V_N near the Si3N4/Al0.25Ga0.75N interface on the polar faces of Al0.25Ga0.75N, 1.8 Å into amorphous Si3N4 from interface 2 (N face, (000-1), of Al0.25Ga0.75N), site bonded to 3 Si / r²SCAN (remark: one site in one model; one charge is only metastable; the glass itself may hold the carrier; the same calculation in HSE06 missed its lab check) / transition level above valence band of Al0.25Ga0.75N (+3/+2): 0.61 eV